## SnSi6C [P-42m, no. 111], biaxially strained by -2.4% in the (001) plane
GFN1-xTB (tight binding) results
strain energy Es: 9.590 meV per atom
half-trace of the in-plane stress tensor (compression negative): -3.261 GPa

## Ti3Pt4 [I4/mmm], +0.8% uniaxial strain along [100]
PET-MAD-S 1.6 (machine-learned potential) results
strain energy Es: 0.072 meV per atom
σ (uniaxial, tension positive): 0.212 GPa

## hexagonal MoSi2, sheared by +1.8% between the [1-100] and [0001] axes
PBEsol results
strain energy Es: 1.996 meV per atom
shear stress σs: 2.680 GPa

## Cd3HgS2Se2 [R3m, no. 160], biaxially strained by +1% in the (10-10) plane
PET-MAD-S 1.6 (machine-learned potential) results
strain energy Es: 1.271 meV per atom
half-trace of the in-plane stress tensor (compression negative): 0.712 GPa

## Ga2PbBr6 [R3], -1.5% biaxial strain in the (0001) plane
r²SCAN+D3(BJ) results
strain energy Es: 1.264 meV per atom
half-trace of the in-plane stress tensor (compression negative): -0.426 GPa

## ordered Sn0.25Si0.75 [P-4m2, no. 115], uniaxial strain ε = -1.5% along [100]
PBEsol results
strain energy Es: 2.150 meV per atom
σ (uniaxial, tension positive): -1.924 GPa

## B3P2Sb [Imm2, no. 44], uniaxial strain ε = +2.4% along [100]
PET-OMat-S (machine-learned potential) results
strain energy Es: 6.323 meV per atom
σ (uniaxial, tension positive): 6.091 GPa

## Hg3In3As2PSe3 [Cm, no. 8], biaxially strained by +4.5% in the (010) plane
PBEsol results
strain energy Es: 32.93 meV per atom
half-trace of the in-plane stress tensor (compression negative): 4.081 GPa